Simulation summary

crystal; functional; remark; bond dissociation energy at 0 K [eV]
gas-phase dissociation TiF2(NMe2) → TiF(NMe2) + F; ωB97M-V//ωB97X-D3(BJ); not checked against measurements; 6.53
splitting of a free MoCl2Br molecule into neutral MoClBr and Cl fragments; r2SCAN-D4//ωB97X-D3(BJ); not checked against measurements; 4.03